Computed values

compound	case	theory	remark	result
Si(111) covered by 1 ML H (one per top Si atom)	etch step (*Si)3SiH + HCl(g) → (*Si)2SiHCl + *SiH (HCl breaking the Si-Si back bond), surface unit cell of 1.15 nm²	rev-vdW-DF2//r2SCAN+rVV10	not checked against measurements	binding energy of the reactant on the surface before reaction (negative if bound) -0.13 eV; reaction energy referenced to the separated reactants 0.02 eV
α-cristobalite SiO2(101) with 4.9 single silanols per nm²	etch step (*NH)3SiF + H(g) → (*NH)2SiF• + *NH2 (H• breaking the Si-N back bond, from the N side; NH in place of three of the site's O neighbours), 1.63 nm² cell	HSE06-D3(BJ)//r2SCAN+rVV10 with a ωB97M-V cluster correction	not checked against measurements	binding energy of the reactant on the surface before reaction (negative if bound) 0.08 eV; reaction energy referenced to the separated reactants 0.49 eV
fluorine-passivated Si0.5Ge0.5(100)-2×1 surface with a single F bonded to every dimer atom	etch step (*Si)2SiF2 + HF(g) → (*Si)SiF3 + *SiH (HF breaking the Si-Si back bond; once the site has reacted with 1 F2), target Si starting with two Si–F bonds (1.59, 1.59 Å) and two Si–Si bonds (2.33, 2.34 Å), 2.34 Å bond severed, in-plane cell area 1.22 nm²	HSE06-D3(BJ)//r2SCAN+rVV10	not checked against measurements; one random arrangement of the alloy	initial-state adsorption energy E_ad (negative for binding) -0.40 eV; ΔE_rxn from isolated reactants to product -1.05 eV
Ge(100)-(2×1), with one H on each dimer atom	etch step (*Ge)2(*GeH)GeH + NH3(g) → (*Ge)(*GeH)GeH(NH2) + *GeH (NH3 breaking the Ge-Ge back bond), 1.28 nm² cell	rev-vdW-DF2//r2SCAN+rVV10	not checked against measurements	initial-state adsorption energy E_ad (negative for binding) -0.25 eV; ΔE_rxn from isolated reactants to product 0.97 eV